Simulation summary

| Compound | Symmetry | Theory | Bulk modulus [GPa] |
|---|---|---|---|
| Lu$_{2}$N | I4$_{1}$/amd | PET-OMat-S (machine-learned potential) | 90 |
| Sr$_{2}$SCl$_{2}$ | R$\bar{3}$m | rev-vdW-DF2 | 21 |
| K$_{2}$AcLuSe$_{4}$ | P2/m | MACE-MPA-0 (machine-learned potential) | 33 |
| NiCo3 | Pmmm | DFT-PBEsol | 241 |
| Cu$_{2}$Si | Fm$\bar{3}$m | DFT-PBEsol | 134 |
| MgTiRhGa | F$\bar{4}$3m | DFT (LDA) | 155 |
| La3O4At | P4/mmm | DFT-PBEsol | 58 |
| Rb$_{2}$ThAu$_{2}$Te$_{4}$ | C2/m | DFT (r2SCAN) | 19 |